Simulation summary

Compound & Case & Method & Remark & Harmonic wavenumber [cm-1] \\
\hline
α-cristobalite SiO2(101) surface with 4.9 single silanol groups per nm² & band of the Si-O stretch of OH bonded to Si (the lower in wavenumber of 2 such; one mode per cell) at the reacting site before the step O-Hf(C5H5)(NMe2)2* → O-HfH(C5H5)(NMe2)* + MeN=CH2 (earlier: HfCp(NMe2)3 binds at O-H and loses NMe2 as HNMe2), supercell cross-section 1.6 nm² & rev-vdW-DF2 & such values missed their lab check in r2SCAN+rVV10 & 876 \\